DFT results

Crystal	Case	Functional	Remark	Intensity-weighted average harmonic wavenumber [1/cm]
hydroxylated α-cristobalite SiO₂(101) (single silanols, 4.9 OH/nm²)	band of the antisymmetric deformation of CH3 bonded to Si (6 modes per cell) at the reacting site before the step O-SiMe3* + Si2Cl6 → O-Si(SiCl3)Cl2* + SiMe3Cl (earlier: SiMe3(NMe2) binds at O-H and loses NMe2 as HNMe2; SiCl3 = trichlorosilyl), 1.6 nm² per periodic cell	rev-vdW-DF2	such values missed their lab check in r2SCAN+rVV10	1414